We ran HISS on amorphous indium gallium oxide (3:1 In:Ga) with one O replaced by Cl (O site originally coordinated by two Ga at 1.84 and 1.88 Å and one In at 2.18 Å) (remark: a learned potential made the glass; not checked against measurements; one site in one model) and found that its reaction energy for filling the oxygen vacancy with ½Cl<sub>2</sub> (charge state 0 → +1, Fermi level at the CBM, negative if favorable) is -1.72 eV and its reaction energy for filling the oxygen vacancy with ½Cl<sub>2</sub> (charge state +2 → +1, Fermi level at the CBM, negative if favorable) is -2.06 eV.

When the extrinsic stacking fault on (111) in gallium(III) nitride [No. 216] (repeat distance 49 Å) is calculated with r2SCAN (remark: not checked against measurements; a shift away from the gap comes only from the repetition), the calculated band gap reduction is 0.017 eV, the valence-band offset relative to the perfect crystal (positive when the edge is higher) is 0.029 eV and the CBM shift relative to the perfect crystal is 0.012 eV.

When Al on Ga's site next to interstitial F in InGaZnO4 [P2/m] (Ga and Zn ordered in rows, charge 0, spin 1/2, about C1 symmetry) is calculated with r2SCAN on HSE06 geometries, the sum of Al atomic spin populations is 0.00 electrons, the sum of F atomic spin populations is 0.05 electrons, the sum of Ga atomic spin populations is -0.01 electrons, the sum of In atomic spin populations is 0.00 electrons, the sum of O atomic spin populations is 0.94 electrons and the sum of Zn atomic spin populations is 0.02 electrons.

We ran r2SCAN+rVV10 on the reaction O-H* + Mo(C6H6)2 → O-Mo(C6H6)(C6H6·H)* on Cu<sub>2</sub>O(100) surface bearing 5.6 bridging OH groups per nm², representing the native oxide of copper (1.43 nm² supercell) and found that its product-state length of the newly formed H–C bond is 1.10 Å and its product-state length of the newly formed Mo–O bond is 2.12 Å.

We ran DD-PBE0 on HSE06 geometries on a N<sub>i</sub> center in 3C-carborundum [No. 216] (3C polytype, charge +2, spin 1/2, about C2v symmetry, nucleus: Si with 3 C at 1.83 to 1.86 Å and 1 N at 1.85 Å, 1.85 Å from the atom with the most spin, mean of 2 alike) and found that its spin density integrated over the atom's Voronoi cell is 0.000 electrons.

When gaseous GaH2Et⁺ (doublet, cation of: ethyldihydridogallium) is calculated with ωB97X-D3(BJ), the Hirshfeld charge on Ga is 0.71 e, the Hirshfeld partial charge of each terminal H ligand at the Ga center is -0.03 e, the Hirshfeld charge of the ethyl ligand is 0.35 e, the Hirshfeld spin population on the Ga atom is 0.20, the spin population (Hirshfeld) of each terminal hydrogen attached to the central gallium is 0.04 and the Hirshfeld spin on the Et ligand is 0.73.

When an O atom (bonded to 3 In and 1 Zn; 2.51 Å from the defect) at interstitial H (charge -1; as a hydroxyl; nearest metals In at 2.4 Å, In at 2.6 Å, In at 2.6 Å, Ga at 2.7 Å and In at 3.0 Å) in amorphous In-Ga-Zn oxide (In:Ga:Zn = 5:1:3) is calculated with LAK on r2SCAN geometries (remark: such values missed their lab check; a learned potential made the glass; the structure isn't a minimum in HSE06; it may ionize in a larger cell; metals trap two of the electrons, and in HSE06 such forms are almost never as stable as charge +1), the ¹⁷O C_Q is 2.89 MHz.

We ran r2SCAN+rVV10//rev-vdW-DF2 on Ti(N(CH3)2)3Cp adsorbed on Si-terminated TiSi(210) (axes b < c < a) (remark: the same calculation in rev-vdW-DF2 missed its lab check on binding energies) and found that its adsorption Gibbs free energy ΔG<sub>ads</sub>(T, p) at T = 200 °C and p = 10 Pa, harmonic approximation is 0.26 eV, its adsorption Gibbs free energy ΔG<sub>ads</sub>(T, p) at T = 300 °C and p = 10 Pa, harmonic approximation is 0.58 eV and its adsorption Gibbs free energy ΔG<sub>ads</sub>(T, p) at T = 400 °C and p = 10 Pa, harmonic approximation is 0.89 eV.